Calculated properties

orthorhombic AgPd3 in Cmmm by SCAN+rVV10 => DOS near E_F (about ±0.4 eV) 1.034 states/eV per atom
CuPbF6 in R-3, (11-20) surface, 10.8 Å film by DFT-LDA (remark: doubtful: it includes the strain energy of another functional's geometry) => surface formation energy 1.0 J m-2
tetragonal AlRh4La2Ge3 in P-4m2, neutral aluminum self-interstitial, 30-atom supercell by r²SCAN => DOS near E_F (about ±0.4 eV) 0.494 states/eV per atom
tetragonal GaTi3N(100) slab in P4/mbm, 5.7 Å thick layer by r²SCAN => DOS near E_F (about ±0.2 eV) 1.025 states/eV per atom
Co4PdAl5 in P4/mmm by WC (remark: doubtful: it includes the strain energy of another functional's geometry) => enthalpy of formation -0.6 eV/atom
ScAlCl6 in R3, neutral Cl vacancy (site 2 of 2), 32-atom cell by rev-vdW-DF2 => net magnetic moment of the simulation cell (spin only) 0.999 μ_B, largest single-site spin moment (m_max) 0.317 μ_B
trigonal SnHfS2Se2 in P-3m1, substitutional gallium impurity at the tin site, on 1 of 4 sublattice sites by SevenNet-l3i5+D3(BJ) (machine-learned potential) => energy of substitution 0.2 eV
chalcopyrite CuBSe2 in I-42d, substitutional iridium impurity at the copper site, on 1 of 8 sublattice sites by DFT-LDA => calculated maximum gap around the Fermi energy 0.699 eV, calculated HOMO-LUMO gap 0.062 eV
hexagonal Cu3Co2Zr3(10-10) slab in P-62m, 11.3 Å thick layer by DFT-LDA => DOS near E_F (about ±0.2 eV) 0.813 states/eV per atom
In4Bi in C2/m, (010) surface, 7.0 Å film by HSE (remark: doubtful: it includes the strain energy of another functional's geometry) => surface formation energy 0.3 J m-2
trigonal Pt4SSe5Te2 in P3m1 by HSE => DOS near E_F (about ±0.4 eV) 0.220 states/eV per atom
HfNi2Si2 in I4/mmm, Pb substituting for Hf, 1 in 5 by GGA-PBEsol => energy of substitution 4.3 eV
L21 Co2MnGe by PBEsol+DMFT => largest screened d-shell local moment in the paramagnetic phase 3.403 μ_B, maximum short-time (τ = 0) d-shell moment 3.583 μ_B
Hf3NiSi3 in C2/m by r2SCAN+SOC => DOS near E_F (about ±0.4 eV) 0.414 states/eV per atom
monoclinic Hf8C3N4 in C2/m, substitutional tin impurity at the hafnium site (next to 1 C and 4 N), on 1 of 16 sublattice sites by PET-MAD-S 1.6 (machine-learned potential) => energy of substitution 4.6 eV
CaAsP2 in P-1 by HISS => calculated E_g^dir 0.668 eV
monoclinic Ga6Se5S in Cm by DFT-LDA => calculated E_g 0.9 eV
tetragonal Pt2NbZr5 in P-4m2 by GGA-PBEsol => DOS near E_F (about ±0.4 eV) 0.971 states/eV per atom
orthorhombic FeZrHf2 in Cmc21 by SevenNet-0 (machine-learned potential) => polycrystalline shear wave velocity 1.102 km s⁻¹, Debye temperature (elastic) 138.3 K
monoclinic Hf3Se4(110) slab in C2/m, 13.7 Å thick layer by r²SCAN => DOS near E_F (about ±0.2 eV) 0.459 states/eV per atom
monoclinic SnTaHfSe6 in Cm, two-dimensional crystal, N = 2 layers by rVV10 => energy of cleavage 0.4 J m-2
KIrS2 in P-3m1, (11-20) surface, 3.7 Å film by HSE12+SOC => IP 3.9 eV
MgCd2ZnSe4 in P-42m, neutral Mg vacancy, 32-atom cell by DFT-LDA (remark: doubtful) => net magnetic moment of the simulation cell (spin only) 0.001 μ_B
orthorhombic AlGaIn2P4 in Amm2, substitutional sulfur impurity at the phosphorus site (next to 2 Ga and 2 In), on 1 of 24 sublattice sites by GGA-PBEsol (remark: doubtful) => energy of substitution 0.2 eV